Crystal  Space group  System  Theory  Lowest Γ-point phonon frequency excluding acoustic modes (imaginary reported as negative) [cm-1]
ilmenite-type ZnSnO3  R-3  +1.5% biaxial strain in the (0001) plane  PBEsol  107.4
tetragonal P2Pd  I4/mmm  -  r²SCAN+rVV10  -233.6
tetragonal ordered AlAs0.5Sb0.5  P-4m2  +1% biaxial strain parallel to (001)  SevenNet-l3i5 (machine-learned potential)  81.97
monoclinic ordered Zn0.5Cd0.5Ga2Se4  C2  -  PET-MAD-S 1.6 (machine-learned potential)  43.34